DFT results

r²SCAN+rVV10 predicts that HfCl3 (space group Pmmn) has a net magnetic moment μ of 0.00 Bohr magnetons per atom.
PBE predicts that Mg3W2B10 (space group C2/m) has a net magnetic moment μ of 0.00 Bohr magnetons per atom.
r²SCAN+rVV10 gives Na2N3Br (space group P21/c, No. 14) a net magnetic moment μ of 0.00 Bohr magnetons per atom.
r2SCAN predicts that RuRb4O4 (space group C2/m, No. 12) (remark: the magnetic order is undecided) has a net magnetic moment μ of 0.00 Bohr magnetons per atom.
r2SCAN gives OsRuGd (space group Imma, No. 74) a net magnetic moment μ of 2.06 Bohr magnetons per atom.
PBE predicts that Ni9Li4B6 (space group C222, No. 21) has a net magnetic moment μ of 0.00 Bohr magnetons per atom.
r2SCAN gives SnRuLa (space group P4/nmm, No. 129) a net magnetic moment μ of 0.00 Bohr magnetons per atom.
PBE predicts that MnSbSe2I (space group C2/m, No. 12) has a net magnetic moment μ of 0.00 Bohr magnetons per atom.